{"compound": "NaSc(CO3)2", "space_group": "R-3", "method": "r²SCAN", "net magnetic moment μ [μ_B/atom]": 0.00}
{"compound": "elemental silicon", "space_group": "No. 12", "method": "r²SCAN", "bulk modulus [GPa]": 83, "measured": "Si (diamond, Fd-3m): bulk modulus = 99 GPa"}
{"compound": "Zr16Mg7Sc8Ba2C19", "space_group": "No. 164", "method": "r²SCAN", "E_surf for the lowest-energy termination of the most easily formed face [J m-2]": 0.38, "work function ϕ of the energetically favoured termination of the easiest-to-form crystal face [eV]": 2.37}
{"compound": "Ta5Si8", "space_group": "No. 127", "method": "r²SCAN", "density [g/cc]": 9.21, "atomisation energy per atom [eV/atom]": 6.17, "total density of states (TDOS) at EF [per eV per atom]": 0.272}
{"compound": "Rb2PdSi5S12", "space_group": "P4/n", "method": "r²SCAN", "density [g/cc]": 2.33, "formation energy ΔEcp relative to the most competing phases [meV atom⁻¹]": 12, "atomisation energy per atom [eV/atom]": 4.13}
{"compound": "Lu4Ba3O9 (10-17) surface", "space_group": "No. 155", "method": "r²SCAN", "E_surf [J m-2]": 1.09}
{"compound": "Pt3CsS4", "space_group": "No. 191", "method": "PBEsol", "density [g/cc]": 6.65, "formation energy ΔEcp relative to the most competing phases [meV atom⁻¹]": 154, "total density of states (TDOS) at EF [per eV per atom]": 1.10}
{"compound": "PdScAs", "space_group": "No. 216", "method": "r²SCAN", "density [g/cc]": 6.64, "formation energy ΔEcp relative to the most competing phases [meV atom⁻¹]": 70, "atomisation energy per atom [eV/atom]": 4.80}